DFT results

Q: What does HSE06 give for interstitial hydrogen close to the interface of amorphous Al2O3 with the (001) face of In2O3 in the bixbyite structure (2.3 Å into bixbyite In2O3 from interface 1, bonded to 1 O in charge state +1 and to 2 In in charge state -1) (remark: one site in one model; one charge is only metastable; its depth differs with its charge; this method missed its lab check)?
A: The charge-transition level (+1/-1) above the valence band edge of bixbyite In2O3 is 3.49 eV, the transition level below conduction band of bixbyite In2O3 (+1/-1) is -0.89 eV, the (+1/-1) charge transition level above the a-Al2O3 VBM is 3.64 eV and the E_CBM(a-Al2O3) − ε(+1/-1) is 1.80 eV.